DFT results

| Compound | Case | Theory | Remark | ¹⁷O C_Q [MHz] |
|---|---|---|---|---|
| amorphous InGaZnO4 | O atom (bonded to 1 In, 1 Ga and 2 Zn; 3.34 Å from the defect) at an O vacancy (charge +2; the missing O was bonded to 2 In and 1 Ga; nearest metals Ga at 2.4 Å, In at 2.5 Å, In at 2.5 Å, Ga at 3.0 Å and Zn at 3.1 Å) | HSE06 on r²SCAN geometries | such values missed their lab check; a learned potential made the glass | -2.08 |